Crystal  Space group  System  Theory  Remark  Substitution energy E<sub>sub</sub> [eV]
BaGe<sub>7</sub>P<sub>12</sub>  R-3  Pb<sub>P</sub> defect (site 1 of 2), substituted fraction x = 1/24  HSE06 hybrid DFT  doubtful: it includes the strain energy of another functional's geometry  1.69
Zr<sub>5</sub>Si<sub>3</sub>  Fmmm  Ga<sub>Si</sub> defect (9-fold site), substituted fraction x = 1/12  HSE06 hybrid DFT  -  1.03
LaCuIrGe<sub>2</sub>  I-4m2  Pd<sub>Ir</sub> defect, substituted fraction x = 1/5  AM05  doubtful: it includes the strain energy of another functional's geometry  -0.63
La<sub>2</sub>Au<sub>3</sub>ZnGa<sub>4</sub>  P-4m2  Ge<sub>Ga</sub> defect (site 1 of 3), substituted fraction x = 1/16  DFT (PBEsol)  -  0.20
Ti2MoNi9  P4/mmm  Ag substituting for Ni (site 3 of 4), 1 in 36  PET-OMat-S (machine-learned potential)  -  1.76
Zr3RuZn2  P-3m1  Au substituting for Zn, 1 in 12  PET-OMat-S (machine-learned potential)  -  -0.39
delafossite silver indium oxide  R-3m  Pt<sub>In</sub> defect, substituted fraction x = 1/7  LAK  doubtful: it includes the strain energy of another functional's geometry  3.94
4Hb-tantalum diselenide  P6<sub>3</sub>/mmc  Sn<sub>Se</sub> defect (site 2 of 2), substituted fraction x = 1/24  HSE06+D3(BJ)  doubtful: it includes the strain energy of another functional's geometry  2.29
SnGe<sub>5</sub>  P1  Bi<sub>Sn</sub> defect (site 2 of 2), substituted fraction x = 1/6  HSE06 hybrid DFT  -  1.08
AgAlS<sub>2</sub> (silver aluminum sulfide)  Pna2<sub>1</sub>  Se<sub>S</sub> defect (site 2 of 2), substituted fraction x = 1/16  optB88-vdW  doubtful: it includes the strain energy of another functional's geometry  0.64
InAl<sub>3</sub>P<sub>3</sub>As  Pmm2  C<sub>P</sub> defect (site 3 of 3), substituted fraction x = 1/12  r2SCAN meta-GGA  -  2.79
Ti2NbMo3  C2  Hf substituting for Mo (next to 6 Mo, 4 Nb and 4 Ti), 1 in 12  SevenNet-0 (machine-learned potential)  -  0.49
MgPd<sub>7</sub>As<sub>2</sub>Te<sub>2</sub>  I4/mmm  S<sub>Te</sub> defect, substituted fraction x = 1/4  r2SCAN meta-GGA  -  0.63
tetradymite-type Sb2SeTe2  R-3m  Bi substituting for Sb, 1 in 14  optB88-vdW  doubtful: it includes the strain energy of another functional's geometry  -0.29
ordered CdSe<sub>0.5</sub>Te<sub>0.5</sub>  P3m1  Bi<sub>Cd</sub> defect (next to 1 Se and 3 Te), substituted fraction x = 1/16  HSE06 hybrid DFT  doubtful: it includes the strain energy of another functional's geometry  2.52
MgZnSSe  Cm  Li<sub>Zn</sub> defect (next to 1 S and 3 Se), substituted fraction x = 1/8  PET-OMat-S+D3(BJ) (machine-learned potential)  -  -0.29
Ga<sub>3</sub>AlP<sub>3</sub>As  Pmm2  O<sub>P</sub> defect (site 3 of 6), substituted fraction x = 1/12  r2SCAN meta-GGA  -  -0.26
shandite-type Ni<sub>3</sub>In<sub>2</sub>Se<sub>2</sub>  -  N<sub>Se</sub> defect, substituted fraction x = 1/8  HSE06 hybrid DFT  -  1.93
Mg5GaSn  P4/mmm  Cd substituting for Ga, 1 in 8  AM05  doubtful: it includes the strain energy of another functional's geometry  0.35
LaNiN  P4<sub>2</sub>/mmc  O<sub>N</sub> defect, substituted fraction x = 1/8  DFT (PBEsol)  -  -2.01
Fe<sub>2</sub>Co<sub>3</sub>Ge  P-3m1  Ni<sub>Fe</sub> defect (site 2 of 3), substituted fraction x = 1/12  DFT (PBEsol)  -  -0.03
Ti<sub>3</sub>Ir<sub>2</sub>Sn<sub>3</sub>  P-62m  Zr<sub>Ti</sub> defect, substituted fraction x = 1/9  SCAN+rVV10  doubtful: it includes the strain energy of another functional's geometry  -0.09
Al3N2P  Cm  Ge substituting for Al (site 5 of 6), 1 in 36  MACE-MPA-0 (machine-learned potential)  -  2.11
LiBa2AlS4  P21/m  Cl substituting for S (site 1 of 3), 1 in 16  r2SCAN meta-GGA  -  1.00